compound	space group	method	mean LO-phonon energy E_LO [meV]
TaNbO5	Cm, No. 8	r²SCAN+rVV10	86